Simulation summary

Formula, Space group, Theory, Remark, Energy relative to the composition-weighted average of RbAlO₂ and RbGaO₂ in their Fd3̄m forms [meV per atom]
AlGaO₄Rb₂, "I4̄m2, tetragonal", GGA-PBE, doubtful: it includes the strain energy of another functional's geometry, -1.782